Computed values

1. BaIn₂Ga (010) (Amm2, #38), 7.6 Å film: hybrid DFT (HSE06) computed energy band gap 0.0 eV